Calculated properties

When the W–Lu complex (W_{Hf}–Lu_{Hf}) in monoclinic HfO₂ (P2₁/c) (charge -1, spin 1, about C1 symmetry, nucleus: W with 7 O at 1.99 to 2.19 Å, part of the defect and with the most spin) is calculated with HSE, the net spin on the atom (in its Voronoi cell) is 1.508 electrons, the net s spin on the atom (in its PAW sphere) is 0.071 electrons, the net p spin on the atom (in its PAW sphere) is 0.006 electrons, the net d spin on the atom (in its PAW sphere) is 1.433 electrons and the net f spin on the atom (in its PAW sphere) is 0.001 electrons.